Calculations on CdGa4ON4 (P3m1) (NM calculation) with r2SCAN yield a V/N of 12 Å3/atom.

With spin-polarised G0W0@r2SCAN, we obtain for SrRu2O6 (P-31m) (start: r²SCAN) an energy of the lowest unoccupied d state above the CBM (G0W0 from r2SCAN) of 0.00 eV.

With r2SCAN+rVV10, we obtain for K3AgAu3 (Cmcm) a V/N of 28 Å3/atom.

With r2SCAN+rVV10, we obtain for K5InSe4 (Pmn2_1) a κL along the highest-κ direction at 300 K (r2SCAN, BTE) of 0.90 W/(m·K).

With isotropic Eliashberg theory in r2SCAN, we obtain for TiNb4MoSn2 (Pm) an isotropic Eliashberg Tc of 12.3 K.

Calculations on W4SiTe8 (F-43m) with r2SCAN+rVV10 yield a formation enthalpy of 0.0 eV/atom.

With r2SCAN+rVV10, we obtain for Ag2SeO3 (P2_1/c) a net magnetic moment μ of 0.0 Bohr magnetons per atom.

Calculations on RuIrSb5Te (C2/m) with r2SCAN yield a shear modulus of 66 GPa and a Young's modulus of 163 GPa.

With r2SCAN+rVV10, we obtain for the (211) AlSb surface (Pm-3n) a surface formation energy of 0.4 J/m2.

With Boltzmann transport with scattering in proportion to the density of states (r2SCAN's bands fitted to HSE06's, with spin-orbit coupling), we obtain for Sn3Ge (Pmn21) (temperature: 300, bands: hse06, doping: 20) a Seebeck coefficient α with DOS-proportional scattering at an n-type carrier density of 10²⁰ cm⁻³ and 300 K of -38 μV K⁻¹ and a p-type Seebeck coefficient S (10²⁰ cm⁻³, 300 K, DOS-proportional scattering) of 18 μV K⁻¹.

With r2SCAN, we obtain for Gd4W4SiO20 (I41/a) a lowest optical phonon frequency of 48 cm⁻¹.

Calculations on TaMo2 (Cmcm) with r2SCAN yield a shear modulus of 113 GPa and a Young's modulus of 294 GPa.

With r2SCAN, we obtain for TiMo2C3 (P-3m1) a crystallographic density Dx of 7.46 g/cm³, an energy relative to the most stable decomposition products of 200 meV atom⁻¹, an E_coh of 6.75 eV/atom and a total density of states (TDOS) at EF of 0.54 per eV per atom.

Calculations on NaAlO2 (P6_3/mmc) (temperature: 300, grain: 20) with Boltzmann equation in r2SCAN yield a lattice thermal conductivity (κxx + κyy + κzz)/3 at 300 K (r2SCAN, BTE) of 21.84 W/(m·K), a lattice thermal conductivity along the least conductive direction at 300 K (BTE, r2SCAN) of 13.17 W/(m·K), a r2SCAN Boltzmann-transport lattice thermal conductivity anisotropy (highest/lowest direction) at 300 K of 1.99, an average phonon broadening relative to mode frequency at 300 K from the BTE with the r2SCAN functional of 1.11 %, a Wigner coherence term as a fraction of the total lattice thermal conductivity at 300 K (r2SCAN, Boltzmann transport) of 1.44 % and a direction-averaged κL (r2SCAN, 300 K, 20 nm grains) of 11.5 W/(m·K).

With r2SCAN+rVV10, we obtain for InAl3As4 (I-42m) a V/N of 24 Å3/atom.

With r2SCAN+U, we obtain for Nb3V3O8 (Cm) a shear modulus of 88 GPa and a Young's modulus of 223 GPa.